TiN(100) (clean surface), reaction [C5H4N]* + Ru(EtCp)(dmpd) → dmpd* + [C5H4N]Ru(EtCp)* (Ru(EtCp)(dmpd) = (2,4-dimethylpentadienyl)(ethylcyclopentadienyl)ruthenium) at a full inhibitor layer of pyridine (bound by pyridine → C5H4N* + ½ H2; 4.5 per nm²), 1.78 nm² cell; optB88-vdW//r2SCAN+rVV10 (remark: not checked against measurements; from a constrained structure, not a true saddle); transition-state level, with the zero of energy at the separated reactants 6.57 eV; energy barrier with respect to the adsorbed state 7.36 eV
N at the coincidence interface of Mo(001) with TiN(001), one solute atom per 0.79 nm², matched at 8:9 surface cells, rotated by 45°, TiN strained by -0.7% and -0.7%; DFT (r2SCAN) (remark: not checked against measurements; an idealized interface, with no sites tried inside the TiN); free surface segregation energy, bulk Mo interstitial site → TiN fracture surface (negative when surface-bound) 0.48 eV
amorphous oxide with a metal composition of In:Ga:Zn = 1:1:4, Zn atom (bonded to 4 O; 3.19 Å from the defect) at interstitial H (charge -1; as a hydroxyl; nearest metals Ga at 2.4 Å, Zn at 2.5 Å, Zn at 2.6 Å, Ga at 2.8 Å and Ga at 3.0 Å); DFT (r2SCAN) (remark: such values missed their lab check; a learned potential made the glass; it may ionize in a larger cell; metals trap two of the electrons, and in HSE06 such forms are almost never as stable as charge +1); electric quadrupole interaction constant C_Q(⁶⁷Zn) -16.9 MHz; η_Q 0.11
hexagonal KSn2 [P6_3/mmc, no. 194], r2SCAN structure; hybrid DFT (HSE06); ρ₀λ product along a (constant mean free path approximation) 16.4 ×10⁻¹⁶ Ω m²; resistivity–mean free path product for transport along c, constant-λ approximation 18.4 ×10⁻¹⁶ Ω m²; ρλ (constant λ, from direction-averaged σ) 17.0 ×10⁻¹⁶ Ω m²
the gas-phase reaction SiMe3(acac) → SiMe2(acac) + Me, acac: acetylacetonato; CCSD(T)//PBE0-D3(BJ); bond dissociation energy at 298 K (as an enthalpy) 177.3 kJ mol⁻¹
manganese at the Σ3 (112)[1-10] symmetric tilt grain boundary in fcc rhodium, one solute atom per 0.71 nm²; DFT (r2SCAN) (remark: not checked against measurements); energy change on moving the solute from a substitutional site in bulk Rh to its most stable site on either fracture surface -0.39 eV
gaseous RhF2(OH), name: difluoro(hydroxo)rhodium; binary-encounter-Bethe (BEB) theory on Hartree-Fock orbitals with an ωB97M-V threshold (remark: not checked against measurements; Hartree-Fock's electronic state may differ from DFT's); total electron impact ionisation cross-section at 12 eV 0.0249 Å²; total electron impact ionisation cross-section at 15 eV 0.180 Å²; total electron impact ionisation cross-section at 20 eV 1.20 Å²; total electron impact ionisation cross-section at 30 eV 3.62 Å²; total electron impact ionisation cross-section at 50 eV 6.15 Å²; total electron impact ionisation cross-section at 70 eV 7.19 Å²
hexagonal boron nitride, Pt interstitial (Pt(i)), in the growth that favours it most, with chemical potentials relative to the elements of 0 eV for Pt; r2SCAN+rVV10 with HSE06 band edges (remark: a lower state may be missing; not checked against measurements); ΔE_f(q = +1) with the Fermi energy at the VBM 2.78 eV; ΔE_f(q = 0) with the Fermi energy at the VBM 4.06 eV; ΔE_f(q = -1) with the Fermi energy at the VBM 8.72 eV; ΔE_f(q = -2) with the Fermi energy at the VBM 12.83 eV; midgap formation energy 4.06 eV